Calculated properties

Within transition-state theory on HSE06-D3(BJ)//r2SCAN+rVV10 with a CCSD(T) cluster correction, the reaction O-B(OMe)2* + H2O → O-B(OH)(OMe)* + MeOH (co-reactant's ligand exchange; following O-H* + B(OMe)3 → O-B(OMe)2* + MeOH; the grafted B is bonded to one O of the surface) on α-cristobalite SiO<sub>2</sub>(101) surface with 4.9 single silanol groups/nm² (1.63 nm² supercell) (remark: r2SCAN+rVV10 missed its lab check on barriers; a higher saddle may lie on the way; the products lie above the transition state) is found to have a decadic logarithm of the rate of passage over the barrier (s⁻¹ per empty site) starting from gas at 1 Torr and 100 °C of -2.1, a decadic logarithm of the rate of passage over the barrier (s⁻¹ per empty site) starting from gas at 1 Torr and 200 °C of -1.6, a decadic logarithm of the rate of passage over the barrier (s⁻¹ per empty site) starting from gas at 1 Torr and 300 °C of -1.2, a decadic logarithm of the rate of passage over the barrier (s⁻¹ per empty site) starting from gas at 1 Torr and 400 °C of -0.9, a log10 surface reaction rate constant (s⁻¹, from the adsorbed state, 100 °C) of -0.3 and a log10 surface reaction rate constant (s⁻¹, from the adsorbed state, 200 °C) of 2.2.
C on As's site next to Te on As's site in zinc-blende AlAs (F-43m) (charge 0, Cs symmetry, local vibrational mode: the 4th highest of 13 found about its light atoms, mostly of atoms other than the defect's C) was studied in r2SCAN (remark: further local modes may be missing; may lie within the host's longitudinal optical band), where its mode kinetic energy fraction on Al at 2.00 Å from the defect's C equals 0.21, its fraction of the mode's kinetic energy on an Al atom 2.03 Å from the defect's C (largest fraction among 3 such atoms) equals 0.20, its KE(Al)/KE(mode) for Al at 2.03 Å from defect C (2nd highest ratio of 3 such atoms) equals 0.20 and its fraction of the mode's kinetic energy on an Al atom 2.03 Å from the defect's C (3rd largest fraction among 3 such atoms) equals 0.19.
Within TASK, extra Ag atom at an interstitial site near the amorphous HfO<sub>2</sub>/amorphous InGaZn<sub>4</sub>O<sub>7</sub> interface (depth 3.7 Å in amorphous InGaZn<sub>4</sub>O<sub>7</sub> measured from interface 2, bonds to 4 O in the +5 charge state and to 3 O and 3 Zn in the +1 state) (remark: one site in one model; one charge is only metastable; the glass itself may hold the carrier; includes a wider rearrangement of the stack; involves a charge at which the stack's own anions bond to each other; the defect moves or rebonds away from this site; its depth differs with its charge) is found to have a (+3/+2) charge transition level above the VBM of amorphous InGaZn<sub>4</sub>O<sub>7</sub> of -0.08 eV.
An O atom (bonded to 2 Si at 1.63 Å with an angle of 144°; 3.1 Å from the defect's centre; 1.0 Å into the Si from the interface) at a Si dangling bond (backed by three Si, a model of the Pb1 centre) with B in place of the Si (charge -1; spin moment 1 μB; 1.0 Å into the Si from the interface) in a stack of SiO<sub>2</sub>-on-silicon system with (001) substrate orientation was studied in HSE06 (remark: one small model of the interface), where its ground-state intrinsic atomic orbital (IAO) charge on the oxygen atom equals -0.90 e.
Within HISS, an Os-on-Ti substitution (Os<sub>Ti</sub>) in rutile titanium dioxide (net spin moment: 0 μB for charge +4, 1 μB for charge +3) (remark: an unsure charge correction; depends on the cell's size; this method missed its lab check) is found to have a (3+/4+) defect level above the top of the valence band of 0.78 eV and a (3+/4+) defect level below the bottom of the conduction band of 3.38 eV.
Within LDA, a 6-layer stack of WSe2 in AbA BcB CaC BcB CaC AbA stacking (sites lettered from the bottom, anions in capitals) (remark: not checked against measurements) is found to have an a (fixed at the monolayer value) of 3.252 Å, a dipole potential step (upper vacuum relative to lower vacuum) of -199.7 mV and a vertical electric polarisation P_2D (upwards taken as positive) of -1.768 pC/m.
Ru(CH2CHCHCH2)(PhEt) adsorbed on Ru(0001) precovered with 7.5 NH per nm² (1.59 nm² cell, PhEt: ethylbenzene) was studied in rev-vdW-DF2 (remark: this method missed its lab check on clean surfaces; an adsorbate's ring lies on the surface, and has nearly left its metal; a bond is so stretched that an adsorbate may be little more than its pieces; the layer has a lower arrangement that the search missed), where its ΔΔE_ads vs. clean surface (positive = weaker binding) equals 1.93 eV.
Within r2SCAN, a Mg-on-Ta substitution (Mg<sub>Ta</sub>) in hexagonal Ta<sub>2</sub>AlC (P6<sub>3</sub>/mmc, hexagonal) is found to have a local magnetic moment on Mg of 0 μ_B, a relaxation volume ΔV<sub>rel</sub> of 1.8 Å^3, a shortest Mg-C interatomic distance of 2.23 Å and a shortest Mg-Al interatomic distance of 2.83 Å.
Within HISS, H at an interstitial site in amorphous In-Sn oxide (In:Sn = 5:1 at. ratio) (site average) (remark: a learned potential made the glass; not checked against measurements; some of its traps are shallow in r2SCAN, and may ionise in a larger cell) is found to have an energy change from the hydride to a hydroxyl with two neighboring trapped electrons at charge -1 of -0.44 eV.
a short-circuited TiN(111)/ZrO<sub>2</sub>(001)/TiN(111) capacitor with a polar Pca2_1 film and Ti-terminated electrodes (8 cation planes thick, rock-salt TiN strained to fit the film, abrupt single-domain model, polarization counted from cubic fluorite, with 1/2 N added for each outermost cation at its top interface, polarized away from the top interface, planes counted from the interface that the polarization points away from) was studied in r2SCAN+rVV10 (remark: not checked against measurements), where its out-of-plane polar cation–anion displacement in cation layer 2 equals 0.22 Å, its out-of-plane polar cation–anion displacement in cation layer 3 equals 0.24 Å, its out-of-plane polar cation–anion displacement in cation layer 4 equals 0.25 Å, its out-of-plane polar cation–anion displacement in cation layer 5 equals 0.25 Å, its out-of-plane polar cation–anion displacement in cation layer 6 equals 0.24 Å and its out-of-plane polar cation–anion displacement in cation layer 7 equals 0.23 Å.
An Al-on-Si substitution neighboring an Al-on-Si substitution (Al<sub>Si</sub>–Al<sub>Si</sub>) in 4H-silicon carbide (4H polytype, charge 0, spin 1, on the quasi-cubic site of Si and the quasi-cubic site of Si, about Cs symmetry, nucleus: C with 2 Si at 1.83 to 1.84 Å and 2 Al at 1.98 to 1.99 Å, with the most spin) was studied in DD-PBE0 on HSE06 geometries (remark: the ground state is unsure; probably depends on the cell's size), where its ¹³C Fermi contact term a equals 9.19 MHz, its dipolar ¹³C hyperfine coupling constant T (A∥ = a<sub>iso</sub> + 2T) equals 11.8 MHz and its site spin magnetisation (Voronoi-cell integration) equals 0.313 electrons.
aqueous Si-O bond cleavage of Si(OH)<sub>3</sub>-OAl(OH)<sub>3</sub>⁻ (Al silicate cluster model) by OH⁻ (associative pathway, 3 additional explicit waters, etchant concentration 1 mol/L) was studied in PBE0-D3(BJ)/SMD//B3LYP-D4 (remark: this method missed its lab check; the change with temperature is unreliable; continuum solvation is poor at so high a charge; the metal has fewer neighbors than in many solids, so may react far more easily than its film; the metal may hold too few waters; forms with a further bridge, which can be much lower, were left out), where its log₁₀(k<sub>TST</sub>/s⁻¹) per bond (80 °C, [etchant] = 1 M) equals -0.2.
A Cd-site vacancy (V<sub>Cd</sub>) in zincblende cadmium telluride (F-43m, cubic) (net spin moment: 1 μB for charge -1, 0 μB for charge -2) was studied in HSE06 + one-dimensional multiphonon theory (remark: one charge is never the lowest (negative U); other routes probably dominate; such values missed their lab check badly, and real capture can be far faster), where its direct non-radiative multiphonon capture cross-section for electrons at 300 K, defect initially in charge state -1 equals 9.9e-23 cm², its direct non-radiative multiphonon capture cross-section for electrons at 450 K, defect initially in charge state -1 equals 9.2e-21 cm², its nonradiative electron capture coefficient at 300 K, direct multiphonon emission, for a center initially in charge state -1 equals 3.7e-15 cm³/s and its thermal activation energy of σ<sub>n</sub> near 300 K, electron capture at q = -1 equals 0.34 eV.
the gas-phase formation of SiH<sub>2</sub>F<sub>2</sub> and HI from SiH<sub>2</sub>FI and HF by protonolysis was studied in transition-state theory with Eckart tunneling on PBE0-D3(BJ)//ωB97X-D3(BJ) (remark: the same calculation in ωB97M-V missed its lab check on rates), where its log10 k<sub>HPL</sub> at 100 °C (k in cm³/molecule/s) equals -24.5, its log10 k<sub>HPL</sub> at 200 °C (k in cm³/molecule/s) equals -22.1, its log10 k<sub>HPL</sub> at 300 °C (k in cm³/molecule/s) equals -20.4 and its log10 k<sub>HPL</sub> at 400 °C (k in cm³/molecule/s) equals -19.3.
Within r2SCAN, antipolar orthorhombic (Pbca) Hf0.5Zr0.5O2 with Tb on 18.8% of the cation sites and compensating vacancies on 4.69% of the O sites (stress-free, one quasi-random Hf13Zr13Tb6O61 cell) (remark: not checked against measurements; the antipolar phase is strongly distorted; a more distorted form of the stress-free antipolar phase is lower; 4f levels left out) is found to have a theoretical bandgap (counting any defect levels) of 4.28 eV.
Ag(111)-supported Ti6 cluster (unreacted with the surface) was studied in RPBE (remark: the same calculation in r2SCAN+rVV10 missed its lab check; rests on an intact structure that is metastable against reacting with the surface; the program warned about an electronic state), where its heaped or upright form energy, taken relative to the flat-lying form equals -0.83 eV.
the reaction 5 Mo(N(CH3)2)4(g) + 3 SiH4(g) → Mo5Si3(s) + 16 HN(CH3)2(g) + 4 CH3NCH2(g) was studied in rev-vdW-DF2 (remark: this method missed its lab check, putting depositions too far uphill), where its reaction energy without zero-point or thermal corrections equals -6.97 eV, its reaction Gibbs energy at 200 °C with all gaseous species at partial pressures of 1 bar equals -15.14 eV, its reaction Gibbs energy at 300 °C with all gaseous species at partial pressures of 1 bar equals -16.97 eV and its reaction Gibbs energy at 400 °C with all gaseous species at partial pressures of 1 bar equals -18.77 eV.
Within rev-vdW-DF2//r2SCAN+rVV10, the removal of one surface atom as SrCl2(g) on restructured, hydroxylated tetragonal-phase SrTiO<sub>3</sub>(001) slab, SrO-terminated, with OH bridging pairs of Sr and lattice OH, with 6.6 HCl per square nanometre adsorbed (1.21 nm² surface cell) (remark: not checked against measurements; a rebuilt layer, which a real surface needn't reach; an upper bound) is found to have a removal energy at the easiest site found, with any ligands taken from the surface of 3.75 eV.
An H atom (neighbours Ga at 1.65 Å (which has 4 O), In at 2.16 Å (5 O); nearest O at 2.73 and 2.73 Å) at an O vacancy holding one H (charge +1; as H on metal; the missing O was bonded to 2 In, 1 Ga and 1 Zn; nearest metals Ga at 1.7 Å, In at 2.2 Å, In at 2.5 Å, Zn at 2.5 Å and Ga at 3.2 Å) in amorphous In-Ga-Zn oxide (In:Ga:Zn = 2:1:3) was studied in HSE06 on r2SCAN geometries (remark: such values missed their lab check, which had only other elements; a learned potential made the glass), where its ²H quadrupolar coupling constant (C_Q) equals 0.061 MHz and its electric-field-gradient (EFG) asymmetry η equals 0.30.
The band of the O-H stretch of hydrogen-bonded OH bonded to two Zr (4 modes per cell) on hydroxyl-covered monoclinic ZrO<sub>2</sub>(001) with 7.5 bridged OH groups per nm² (cell area 1.1 nm²) was studied in PBEsol, where its average bond length for the stretching mode equals 0.994 Å.
Within r2SCAN on HSE06 geometries, the O self-interstitial neighboring the O self-interstitial (O<sub>i</sub>–O<sub>i</sub>) in ferroelectric orthorhombic hafnium oxide (charge +1, spin 1/2, about C1 symmetry, nucleus: O with 1 O at 1.32 Å and 2 Hf at 2.15 to 2.18 Å, part of the defect and with the most spin) (remark: this charge is never the stable one; the electron may be partly the host's own; the sign means little, as η is near 1) is found to have an electric quadrupole interaction constant eQV_zz/h of O-17 of 11.9 MHz.
An O atom (neighbours Ga at 1.87 Å (which has 3 O), Ga at 1.90 Å (5 O), Zn at 1.94 Å (3 O); 2.88 Å from the defect) at an O vacancy with one H 2.9 Å away (charge 0; as H on metal; the missing O was bonded to 3 Ga; the metals nearest to the vacant site are Ga at 1.7 Å, Ga at 1.8 Å, Ga at 2.2 Å, Ga at 3.4 Å and Ga at 3.4 Å) in a-GaZnO (Ga:Zn = 5:1) was studied in HSE06 on r2SCAN geometries (remark: a learned potential made the glass; this form is never the stable one in HSE06), where its l = 0 component of the spin population in the atom's PAW augmentation sphere equals 0.008 electrons and its p-orbital spin population in the atom's PAW sphere equals 0.071 electrons.
Within PBEsol, Pca2₁ HfO<sub>2</sub> with 6.25% Sc on cation sites, compensated by vacancies on 1.56% of O sites ((111) thin film, in-plane biaxial strain -2%, one Hf<sub>30</sub>Sc<sub>2</sub>O<sub>63</sub> quasirandom supercell, homogeneous ferroelectric switching along the polar/spacer layer-exchange path) (remark: the same calculation in r2SCAN+rVV10 missed its lab check; real films switch at far lower fields) is found to have an intrinsic coercive field from the maximum slope of the switching path, forward of 13.4 MV/cm and an intrinsic switching field from the maximum slope of the energy path, backward of 11.7 MV/cm.
Within r2SCAN+rVV10, a bilayer of MoSSe (Se-Mo-S from the bottom) on MoSSe (S-Mo-Se from the bottom) with its upper layer shifted 1/6 of the cell's long diagonal from AbA AbA stacking (at -4% biaxial strain, sites lettered from the bottom, anions in capitals, AbA BcB is at 1/3) (remark: not checked against measurements) is found to have a relative energy with respect to AbA BcB stacking of 33.33 meV per unit cell, a van der Waals gap (distance between facing atomic planes) of 3.649 Å and a dipole potential step (upper vacuum relative to lower vacuum) of -3.5 mV.